Simulation summary

DFT-r2SCAN run on Ni3C [R-3c], (0001) surface, ending in half a plane of C over 3 Ni finished: work function φ = 5.4 eV
DFT-r2SCAN run on Pr2O2Te(103) surface [I4/mmm], O-terminated, with Pr2Te beneath, from the bulk band edges (remark: 4f levels left out) finished: ionization potential (IP) = 4.3 eV
DFT-r2SCAN run on Dy2CuGe6(011) surface [Amm2], terminated by a half layer of Ge, with Dy, Ge and Ge beneath finished: work function φ = 3.8 eV
DFT-HSE06 run on Si, Ni migration by the interstitial mechanism, diamond-cubic, charge 0 finished: Em (3D) = 0.14 eV
DFT-r2SCAN run on Sr2Ru0.733Rh0.267O4 [I4/mmm], randomly substituted solid solution finished: average sphere-integrated spin moment magnitude per Ru atom = 1.19 Bohr magnetons, average sphere-integrated spin moment magnitude per Rh atom = 0.21 Bohr magnetons, average sphere-integrated spin moment magnitude per O atom = 0.10 Bohr magnetons
r²SCAN with HSE06 band edges run on ordered Mg0.75Hg0.25O [Cmmm], nitrogen substituting for oxygen, site 4h at 0.22 0 0.5 finished: number of unpaired spins in charge state +1 = 2, number of unpaired spins in charge state 0 = 1, number of unpaired spins in charge state -1 = 0.00
DFT-r2SCAN run on MgGa2TeO6(100) surface [C2/c], Ga-terminated, with O beneath, from the bulk band edges finished: conduction band minimum below the vacuum level = 2.7 eV
r²SCAN with HSE06 band edges run on ordered Sr2.5Ca0.5AlO4F [Fmm2], vacancy on the fluorine sublattice, in the growth that favours it most finished: defect formation energy with EF halfway between the VBM and CBM = 0.36 eV